HSE06 ΔSCF on r²SCAN geometries gives a Ga atom (neighbours O at 1.87, 1.93, 1.97 and 2.02 Å; H at 1.67 Å; nearest metal Ga at 2.82 Å; 1.67 Å from the defect) at an O vacancy with two H 3.9 and 4.1 Å away (charge 0; as two H on metals; the missing O was bonded to 3 Ga; the metals nearest to the vacant site are Ga at 2.1 Å, Ga at 2.1 Å, Ga at 2.8 Å, Ga at 2.9 Å and Ga at 2.9 Å) in In-Ga-O in the amorphous phase (In:Ga at. ratio 1:5) (remark: not checked against measurements; a learned potential made the glass; includes a lasting rearrangement of the glass) an EB(Ga 2p) − ⟨EB(Ga 2p, defect-free film)⟩ of -0.28 eV.

RPBE//r²SCAN+rVV10 predicts that the ligand transfer F* + AlCl3 → Cl* + AlFCl2, which hands Cl to a top Zn atom (originally bonded to 5 F) on ZnF₂(110) (1.65 nm^2 surface supercell) (remark: not checked against measurements) has an E(most strongly bound state found) − E(separated reactants) of -1.32 eV and a ΔE_reaction, most strongly bound state found to noninteracting products of 1.03 eV.

LAK on r²SCAN geometries predicts that an O atom (bonded to 1 In and 3 Ga; 3.76 Å from the defect) at an O vacancy with one H 2.6 Å away (charge -1; as H on metal; the missing O was bonded to 1 In and 2 Ga; the metals nearest to the vacant site are Ga at 1.4 Å, In at 1.9 Å, Ga at 2.1 Å, Zn at 3.1 Å and Ga at 3.4 Å) in amorphous phase of In-Ga-Zn-O with 1:4:1 cation stoichiometry (remark: such values missed their lab check; a learned potential made the glass; metals trap two of the electrons, and in HSE06 such forms are almost never as stable as charge +1) has a ¹⁷O quadrupole coupling C_Q (eQV_zz/h) of -2.21 MHz.

rev-vdW-DF2 gives an ordered monolayer of the carboxylic acid C12H24O2 (R-COOH → RCOO* + H*, R = undecyl, H* on a surface anion) on bare wurtzite ZnO(10-10) (4.47 molecules per nm², 3 per cell) (remark: this kind of calculation missed its lab check; such tilts were far too large) a tail tilt ⟨θ⟩ from the surface normal of 35 deg.

HSE06 at r²SCAN's lattice predicts that a silicon–tin defect pair (Si_As–Sn_Ga) in ZB GaAs (charge 0, C3v symmetry, local vibrational mode: the 2nd highest of 2, mainly a stretch of Sn-Si) has a harmonic vibrational frequency (64-site supercell, single k-point) of 375 cm⁻¹.

rev-vdW-DF2 on r²SCAN+rVV10 geometries gives the reaction Si-Si + HCl → Si-Cl + H-Si of one molecule with one Si-Si bond in a-Si:H with 10 at.% H (H₁₂Si₁₀₈ model) (single site chosen for low TS energy: bond length 2.29 Å, attacked Si bound to 4 Si, leaving Si bound to 4 Si at 62°, 111° and 138° to the reacting bond) (remark: the same calculation in r2SCAN+rVV10 missed its lab check on reaction energies; a learned potential made the glass; other bonds change too; some cells of the glass have a lower form; the attacked bond doesn't fully break) a ΔrE relative to the infinitely separated molecule and glass, negative if exoergic of -0.97 eV.

ωB97M-V/SMD//B3LYP-D4 gives TS1 (aqueous Sn–O cleavage by HF₂⁻, Sn(OH)-OSnOH cluster model of SnO) (3 further explicit waters, etchant at 1 mol/L, a path on which the metal first binds the new group; at this point: Sn-F forms and H transfer) a Wiberg bond order between the central Sn and the leaving O of 0.49, an intrinsic atomic orbital partial charge on the central tin atom of 1.09 e, a net atomic charge of the leaving O from IAO population analysis of -0.87 e and a Sn-F Wiberg bond order (forming bond) of 0.29.

rev-vdW-DF2 predicts that gaseous Cr(C7H9O2)3 (C7H9O2 has SMILES CC(=O)C1=C([O-])CCC1) (from a hypothetical P21/c polymorph, 4 formula units per primitive cell, isotypic with the Al analogue) has a permanent electric dipole moment (μ) of 0.47 D and a mean distance between bonded chromium and oxygen atoms of 1.963 Å.

RPBE//r²SCAN+rVV10 gives the reaction N-H* + N-Ti(NH2)3* → (N)2Ti(NH2)2* + NH3 (condensation; following N-H* + TiCl4 → N-TiCl3* + HCl and then N-TiCl3* + NH3 → N-TiCl2(NH2)* + HCl and then N-TiCl2(NH2)* + NH3 → N-TiCl(NH2)2* + HCl and then N-TiCl(NH2)2* + NH3 → N-Ti(NH2)3* + HCl; the grafted Ti is bonded to one NH and one NH2 of the surface) on AlN(10-10) surface with one NH₂ bonded to each topmost Al atom and one H to each topmost N atom (slab area 0.93 nm² per cell) (remark: not checked against measurements) an E(separated products) − E(initial state) of 0.22 eV, a ΔEr (to separated products, best site found) of -0.19 eV, an energy change to the adsorbed products, before desorption of 0.13 eV and a desorption energy E_des of the gaseous product of 0.09 eV.

DFT-r2SCAN gives the 24 In atoms in In-Ga-O in the amorphous phase (In:Ga at. ratio 1:2) (non-defective cell, melt-quench realization 8) (remark: such values missed their lab check, which had only other elements; a learned potential made the glass) a mean absolute ¹¹⁵In NQCC (C_Q) over all In nuclei of 209 MHz, a mean absolute ¹¹⁵In C_Q of the 14 InO5 sites of 182 MHz and a mean absolute ¹¹⁵In C_Q of the 9 InO6 sites of 243 MHz.

DFT-HSE06 predicts that the wurtzite polymorph of AlN with As substituting for 2.08 of every 100 anions (Al₄₈N₄₇As supercell, cell shape and volume relaxed to zero stress) (remark: not checked against measurements) has a cell parameter a of 3.123 Å and a c of 4.998 Å.

DFT-r2SCAN gives interstitial Rh in monoclinic HfO2 (P21/c) (in its lowest form at each charge) (remark: not checked against measurements) an E(1+/1−) - E_VBM of 3.38 eV, a pressure derivative of the (+1/-1) level position above the valence-band maximum of -1 meV/GPa and a pressure coefficient of the energy separation from the (+1/-1) level up to the CBM of 7 meV/GPa.

DFT-r2SCAN predicts that diffusion of the Si vacancy along the (103)[010] symmetric tilt grain boundary in C11b WSi2 (remark: not checked against measurements) has a defect segregation energy with respect to bulk WSi₂ (negative = bound) of -1.24 eV.

r²SCAN+rVV10 on rescaled rev-vdW-DF2 geometries predicts that a layer of atomic O on stepped Ru(10-15) (θ_O = 14.8 atoms/nm²) (remark: the same calculation in rev-vdW-DF2 missed its lab check on pure metals) has a mean E_ads per O from H₂O(g) with release of H₂(g), negative for exothermic adsorption of 0.07 eV.

DFT-r2SCAN predicts that a Zn atom (bonded to 4 O; 3.80 Å from the defect) at an O vacancy holding one H (charge -1; as H on metal; the missing O was bonded to 4 In; nearest metals In at 2.0 Å, In at 2.2 Å, In at 2.3 Å, In at 2.6 Å and Zn at 3.5 Å) in In-Zn-O in the amorphous phase (In:Zn at. ratio 2:1) (remark: such values missed their lab check; a learned potential made the glass; it may ionize in a larger cell; metals trap two of the electrons, and in HSE06 such forms are almost never as stable as charge +1) has a ⁶⁷Zn quadrupolar coupling constant C_Q of 19.2 MHz and an electric field gradient asymmetry parameter of 0.18.

G0W0@ωB97X-D3(BJ)//ωB97X-D3(BJ) gives gaseous TaCl4(StBu) (name: (tert-butanethiolato)tetrachlorotantalum) (remark: not checked against measurements) an ionisation energy of occupied level 19, counted from the highest, degenerate levels grouped of 22.1 eV, an ionisation energy of occupied level 20, counted from the highest, degenerate levels grouped of 22.8 eV, an ionisation energy of occupied level 21, counted from the highest, degenerate levels grouped of 24.6 eV, an ionisation energy of occupied level 22, counted from the highest, degenerate levels grouped of 25.3 eV and an ionisation energy of occupied level 23, counted from the highest, degenerate levels grouped of 26.4 eV.

binary-encounter-Bethe (BEB) theory on G0W0 levels//ωB97X-D3(BJ) gives gaseous TiF4(thf) (name: tetrafluoro(tetrahydrofuran)titanium) (remark: not checked against measurements) a total ionisation cross section σ_ion for 100 eV electrons of 19.5 Å², a total ionisation cross section σ_ion for 200 eV electrons of 16.9 Å², a total ionisation cross section σ_ion for 500 eV electrons of 10.7 Å² and a total ionisation cross section σ_ion for 1000 eV electrons of 6.67 Å².

rev-vdW-DF2 predicts that the reaction Rh(cod)(Cp)* + O* → Rh(cod)* + cyclo[CH(O)CHCHCHCH]* on Rh(211) (cod: 1,5-cyclooctadiene) (remark: this method missed its lab check; an adsorbate's ring lies on the surface, and has nearly left its metal; only an estimate, as no saddle converged) has an activation energy relative to the separately adsorbed reactants of 1.21 eV.

B3LYP-D4/C-PCM predicts that acid hydrolysis of the Si-C bond of Si(OH)₃-C₂H₅ by H₃O⁺ in water (cluster model of an as-deposited or plasma-treated low-k film) (microsolvated by 3 additional H2O, c(etchant) = 1 mol/L, dissociative path) (remark: this method missed its lab check; probably too high, as the hydronium must stay beside the bond) has a Gibbs free energy increase at 25 °C between the two points that define the ωB97M-V barrier of 167.7 kJ/mol.

DFT-r2SCAN predicts that C on Al's site next to Si on Al's site in α-Al2O3 (R-3c) (charge -1, C1 symmetry, local vibrational mode: the 3rd highest of 5) (remark: its lab check passed, but had no case like this) has a harmonic vibrational frequency shift on substituting ³⁰Si for the defect's ²⁸Si of -12.0 cm⁻¹.

DFT-r2SCAN predicts that C on O's site next to W on In's site in bixbyite In2O3 (Ia-3) (charge +1, on the In site with 6 O at 2.13 to 2.23 Å) (remark: such values missed their lab check) has an initial-state ΔBE(O 1s) vs. defect-free crystal (single atom at r = 3.6 Å from defect center) of 0.27 eV, an initial-state O 1s core-level binding-energy shift relative to the perfect crystal, averaged over 3 atoms 3.7 Å from the defect center of 0.24 eV, an initial-state ΔBE(O 1s) vs. defect-free crystal (single atom at r = 3.8 Å from defect center) of 0.08 eV and an initial-state ΔBE(O 1s) vs. defect-free crystal (single atom at r = 4.8 Å from defect center) of 0.48 eV.

r²SCAN+rVV10 gives HfO₂ + 6.25 at.% La + 6.25 at.% P (cation basis), orthorhombic Pbca, antipolar (cell and ions relaxed to zero stress, single Hf₂₈La₂P₂O₆₄ SQS cell) an average QTAIM atomic charge of La of 2.18 e, an average QTAIM atomic charge of Hf of 2.73 e, an average QTAIM atomic charge of P of 3.86 e and an average QTAIM atomic charge of O of -1.38 e.

DFT-r2SCAN predicts that an O atom (bonded to 1 In and 2 Ga; 2.86 Å from the defect) at an O vacancy (charge 0; the missing O was bonded to 2 In and 1 Ga; nearest metals In at 1.6 Å, Ga at 1.7 Å, In at 2.6 Å, In at 3.3 Å and In at 3.6 Å) in In-Ga-O in the amorphous phase (In:Ga at. ratio 2:1) (remark: not checked against measurements; a learned potential made the glass; with the core hole its sign may differ) has an initial-state O 1s core-level binding energy shift relative to the O average in the defect-free film of -0.37 eV and an initial-state O 1s core-level shift (CLS) from the same atom's binding energy in the pristine structure of 0.01 eV.

transition-state theory on HSE06-D3(BJ)//r²SCAN+rVV10 predicts that the etch step (*N)SiF3 + HF(g) + H2O(g) → *NH + H2O(g) + SiF4(g) (HF breaking the last Si-N back bond, with H2O as the proton's relay; once the site has reacted with 2 HF) on β-Si3N4(0001) with 6.0 F and 6.0 NH per nm² (1.50 nm² cell) (remark: r2SCAN+rVV10 missed its lab check on barriers) has a log₁₀ of the surface reaction rate constant k (s⁻¹) from the adsorbed state at 25 °C of -11.2, a log₁₀ of the surface reaction rate constant k (s⁻¹) from the adsorbed state at 250 °C of -2.0 and a log₁₀ of the surface reaction rate constant k (s⁻¹) from the adsorbed state at 600 °C of 2.8.